Ga3AlO6 [R-3]
functional: r2SCAN
average linear CTE at 1300 K: 9.1 10⁻⁶/K